First-principles data

ordered Mg₀.₂Zn₀.₈Te (I4̄m2) by PET-MAD-S 1.6 (machine-learned potential) => elastic constant C44 27.83 GPa, Poisson's ratio (Hill average) 0.291, longitudinal speed of sound in a polycrystal 3.738 km/s, transverse speed of sound in a polycrystal 2.029 km/s, elastic Debye temperature 218.2 K